Calculated properties

r2SCAN meta-GGA predicts that YCo2Sb2 (space group I4/mmm) has a lowest optical phonon at the zone centre (negative if imaginary) of 74.27 cm⁻¹.
r2SCAN+D3(BJ) gives C10H12O8 (space group P-1) (pressurized to 1.5 GPa) a lowest optical phonon at the zone centre (negative if imaginary) of 63.28 cm⁻¹.
DFT (PBEsol) predicts that MnAgTl2Te4 (space group I-42m) has a lowest optical phonon at the zone centre (negative if imaginary) of 27.03 cm⁻¹.
PET-OMat-S (machine-learned potential) predicts that Sr3CuTiO6 (space group C2/c) has a lowest optical phonon at the zone centre (negative if imaginary) of 87.41 cm⁻¹.